Computed values

GaAl2P2Sb (Imm2) by LAK (remark: doubtful) → hole effective mass (harmonic mean over directions) 0.260 mₑ
Mg4SSe2Te (P-4m2) by r²SCAN+rVV10 → hole effective mass (harmonic mean over directions) 0.692 mₑ